Calculated properties

According to r2SCAN, Ca2Ga2Al (space group C2/m) has an absorption cross section per unit volume of a small sphere in water from 400 to 700 nm of 15 μm²/μm³ and an absorption cross section per unit volume of a small sphere in water from 700 to 1350 nm of 5.2 μm²/μm³.
According to r2SCAN, Ni5CuAl2 (space group No. 139) has an incompressibility of 197 GPa.
According to r2SCAN+rVV10, Cu2CdSnTe2Se2 (space group Fmm2) has an elastic constant C44 of 28.6 GPa, an elastic constant C55 of 26.6 GPa and an elastic constant C66 of 12.2 GPa.
At the r2SCAN level, La4N2S3 (space group Pnnm) shows a VB1–VB2 splitting of 0.00 eV.
According to r2SCAN, Ca3EuPt2Si6 (space group No. 191) has a total magnetic moment per atom of 0.00 Bohr magnetons per atom.
At the r2SCAN level, YScMn2Si2 (space group No. 99) shows an elastic constant C11 of 161 GPa, an elastic constant C12 of 43.6 GPa, an elastic constant C13 of 55.8 GPa, an elastic constant C33 of 169 GPa, an elastic constant C44 of 64.6 GPa and an elastic constant C66 of 83.9 GPa.
According to r2SCAN, TiVCu (space group No. 129) (remark: With all its spins parallel, the crystal lies 17 meV per spin above this order in r2SCAN, which is far less than in the model. So its spins don't follow the model, and none of these values can be relied on) has a mean V spin magnetic moment including the spin polarization it induces of 1.21 μ_B.
According to r2SCAN+U, AgNi2Cl6 (space group No. 162) has a total magnetic moment per atom of 0.33 Bohr magnetons per atom.